| Formula | Space group | Case | Method | Result |
|---|---|---|---|---|
| HfFe4Al8 | I4/mmm | Ga substituting for Al (12-fold site), 1 in 32 | PBEsol+DMFT | max. long-lived d moment (PM state) 0.899 μB; largest unscreened (instantaneous) d-shell local moment 1.863 μB |
| Sc5CoAg4 | P4/mmm, No. 123 | - | PBEsol+DMFT | max. long-lived d moment (PM state) 0.418 μB; largest unscreened (instantaneous) d-shell local moment 1.481 μB; quasiparticle mass renormalization 1.140 |